Calculated properties

Within GGA-PBEsol, monoclinic MoMn₅ (space group C2/m) is found to have a formation energy of 0.11 eV atom⁻¹.